DFT results

| formula | symmetry | functional | formation energy from the elements [eV atom⁻¹] |
|---|---|---|---|
| LuZrTaO6 | P42nm | SevenNet-l3i5 (machine-learned potential) | -3.27 |